Calculated properties

RPBE run on AlN (space group P63mc), ordered alloy with B on 1 of 4 Al sites, wurtzite structure, neutral Al3BN4 cell of symmetry Cm, B fills whole (0001) planes, in tension along [0001], other stresses relaxed (remark: the cell distorts with no load, and only one orientation of that was followed; B has broken a bond, so the cell is no longer wurtzite) finished: tensile stress (true) at 1% extension = 3.92 GPa, tensile stress (true) at 2.5% extension = 9.95 GPa, tensile stress (true) at 5% extension = 19.9 GPa, tensile stress (true) at 7.5% extension = 28.9 GPa, tensile stress (true) at 10% extension = 36.8 GPa, tensile stress (true) at 12.5% extension = 42.7 GPa
DFT-PBEsol run on SiC (space group F-43m), in uniaxial strain normal to (100), lateral lattice held finished: tensile stress (true) at 18% extension = 60.3 GPa, tensile stress (true) at 21% extension = 67.9 GPa, tensile stress (true) at 24% extension = 74.7 GPa, tensile stress (true) at 27% extension = 80.6 GPa, tensile stress (true) at 30% extension = 85.4 GPa
DFT (r2SCAN) run on magnesium aluminate (space group Fd-3m), spinel structure, in tension along [111], other stresses relaxed finished: tensile stress (true) at 15% extension = 44.3 GPa, tensile stress (true) at 17.5% extension = 46.2 GPa, tensile stress (true) at 20% extension = 45.7 GPa, tensile stress (true) at 22.5% extension = 45.5 GPa, tensile stress (true) at 25% extension = 44.6 GPa
DFT-PBEsol run on titanium aluminide (space group P4/mmm), L10 structure, in uniaxial strain normal to (001), lateral lattice held (remark: past the first instability in r2SCAN) finished: tensile stress (true) at 6% extension = 9.54 GPa, tensile stress (true) at 9% extension = 13.4 GPa, tensile stress (true) at 12% extension = 16.7 GPa, tensile stress (true) at 15% extension = 19.5 GPa, tensile stress (true) at 18% extension = 21.9 GPa, tensile stress (true) at 21% extension = 24.0 GPa
DFT (r2SCAN) run on TiB2 (space group P6/mmm), AlB2-type structure, in tension along [10-10], other stresses relaxed finished: tensile stress (true) at 15% extension = 54.0 GPa, tensile stress (true) at 16.2% extension = 53.6 GPa, tensile stress (true) at 17.5% extension = 52.1 GPa
RPBE run on cobalt aluminide (space group Pm-3m), under a constant hydrostatic pressure of 4 GPa, in tension along [111], other stresses relaxed, stress and strain counted from the hydrostatic state finished: tensile stress (true) at 15% extension = 26.3 GPa, tensile stress (true) at 17.5% extension = 27.4 GPa, tensile stress (true) at 20% extension = 28.1 GPa, tensile stress (true) at 22.5% extension = 28.5 GPa, tensile stress (true) at 25% extension = 28.6 GPa, tensile stress (true) at 27.5% extension = 28.6 GPa
DFT-PBEsol run on scandium trialuminide (space group Pm-3m), L12 structure, in tension along [210], other stresses relaxed finished: tensile stress (true) at 1% extension = 1.78 GPa, tensile stress (true) at 2.5% extension = 4.17 GPa, tensile stress (true) at 5% extension = 7.22 GPa, tensile stress (true) at 7.5% extension = 8.72 GPa, tensile stress (true) at 10% extension = 9.81 GPa, tensile stress (true) at 12.5% extension = 10.8 GPa
RPBE run on titanium nitride (space group Fm-3m), ordered alloy formed by replacing 1 out of every 8 Ti atoms with Nb, neutral Ti7NbN8 cell of symmetry Fm-3m, in tension along [100], other stresses relaxed finished: tensile stress (true) at 1% extension = 4.67 GPa, tensile stress (true) at 2.5% extension = 10.9 GPa, tensile stress (true) at 5% extension = 18.9 GPa, tensile stress (true) at 7.5% extension = 24.4 GPa, tensile stress (true) at 10% extension = 27.4 GPa, tensile stress (true) at 12.5% extension = 28.3 GPa
DFT (r2SCAN) run on lithium fluoride (space group Fm-3m), in tension along [111], other stresses relaxed (remark: past the first instability in r2SCAN) finished: tensile stress (true) at 17.5% extension = 23.2 GPa, tensile stress (true) at 20% extension = 25.8 GPa, tensile stress (true) at 22.5% extension = 27.9 GPa, tensile stress (true) at 25% extension = 29.9 GPa, tensile stress (true) at 27.5% extension = 31.5 GPa, tensile stress (true) at 30% extension = 33.1 GPa
DFT-PBEsol run on germanium telluride (space group R3m), polar rhombohedral structure, in tension along [10-11], other stresses relaxed finished: tensile stress (true) at 30% extension = 3.37 GPa, tensile stress (true) at 32.5% extension = 3.36 GPa, tensile stress (true) at 35% extension = 3.35 GPa, tensile stress (true) at 37.5% extension = 3.30 GPa
DFT (r2SCAN) run on vanadium aluminum carbide (space group P6_3/mmc), MAX-phase structure, in tension along [2-1-10], other stresses relaxed (remark: run without spin, though a magnetic state lies lower at the highest stress) finished: tensile stress (true) at 1% extension = 3.03 GPa, tensile stress (true) at 2.5% extension = 7.27 GPa, tensile stress (true) at 5% extension = 13.6 GPa, tensile stress (true) at 7.5% extension = 18.9 GPa, tensile stress (true) at 10% extension = 23.4 GPa, tensile stress (true) at 12.5% extension = 27.0 GPa
optB88-vdW run on antimony telluride (space group R-3m), tetradymite structure, in tension along [10-10], other stresses relaxed (remark: past the first instability in r2SCAN+rVV10) finished: tensile stress (true) at 7.5% extension = 3.25 GPa, tensile stress (true) at 10% extension = 3.94 GPa, tensile stress (true) at 12.5% extension = 4.28 GPa, tensile stress (true) at 15% extension = 4.64 GPa, tensile stress (true) at 17.5% extension = 5.06 GPa, tensile stress (true) at 20% extension = 5.42 GPa